DFT results

Compound & Case & Functional & Remark & Calculated harmonic O-H stretch frequency [cm^-1] & Length of the O–H bond [angstrom] & H Bader charge [e] \\
\hline
hydrogen interstitial in low-density a-InGaZnO4 with a density of 5.53 g cm⁻³ & charge +1, as a hydroxyl whose O is bonded to Zn at 2.03 Å, Zn at 2.05 Å, In at 2.47 Å, with the next O 2.88 Å from H & DFT (r2SCAN) & a learned potential made the glass; this method's wavenumbers just missed their lab check & 3730 & 0.968 & 0.57 \\
interstitial H in amorphous In-Ga-Zn-O with an In:Ga:Zn atomic ratio of 3:1:1 & charge -1, as a hydroxyl whose O is bonded to In at 2.10 Å, Zn at 2.24 Å, In at 2.28 Å, with the next O 2.01 Å from H & DFT (r2SCAN) & a learned potential made the glass; this method's wavenumbers just missed their lab check & 3546 & 0.975 & 0.59 \\